Simulation summary

Rh3Ru (No. 221); HISS (remark: without LO-TO splitting); top optical phonon: 239 cm⁻¹
Ca2BiBr (R-3m), +2% uniaxial strain along [0001]; GGA-PBEsol (remark: without LO-TO splitting); top optical phonon: 196 cm⁻¹
RbNaZnO2 (No. 15), with the lattice vectors of KNaZnO2; HSE06 (remark: without LO-TO splitting); top optical phonon: 539 cm⁻¹
ordered InAs0.75Sb0.25 (No. 160); LDA (remark: without LO-TO splitting); top optical phonon: 220 cm⁻¹
In2CuAg (No. 6); GGA-PBEsol (remark: without LO-TO splitting); top optical phonon: 161 cm⁻¹
PoO2 (Fm-3m); HISS+SOC (remark: without LO-TO splitting); top optical phonon: 486 cm⁻¹
Cd2Mg2STe3 (No. 156); GGA-PBEsol (remark: without LO-TO splitting); top optical phonon: 287 cm⁻¹
ordered Ta0.5Nb0.5W3 (No. 123); HISS (remark: without LO-TO splitting); top optical phonon: 273 cm⁻¹